Calculated properties

Within PET-OMat corrected by r2SCAN, by classical dynamics, Nd<sub>2</sub>MgGeO<sub>6</sub> (P2<sub>1</sub>/c, No. 14) (element: O, temperature: 1200, vacancies: 2) is found to have a log₁₀ D<sub>tr</sub> of O (or upper bound) at 1200 K for a vacancy fraction of 2% on its sublattice (classical MD, DFT-corrected potential) of -6.64 cm²/s, a log₁₀ σ_O (ionic, 1200 K, 2% of O sites vacant, MD with DFT-corrected potential, value or upper limit) of -1.66 S/cm and an O diffusion activation energy E<sub>a</sub> (2% of O sites vacant, MD with a DFT-corrected MLIP) of 0.51 eV.

Within PET-MAD corrected by r2SCAN+U, by classical dynamics, YBi<sub>2</sub>O<sub>4</sub>Cl (P4/mmm, No. 123) (element: O, temperature: 1200, vacancies: 2) is found to have a log₁₀ D<sub>tr</sub> of O (or upper bound) at 1200 K for a vacancy fraction of 2% on its sublattice (classical MD, DFT-corrected potential) of -6.32 cm²/s, a base-10 logarithm of the partial ionic conductivity of oxygen at 1200 K with 2% of O sites unoccupied (value or upper bound) of -0.82 log₁₀ of S/cm and an O diffusion activation energy E<sub>a</sub> (2% of O sites vacant, MD with a DFT-corrected MLIP) of 0.50 eV.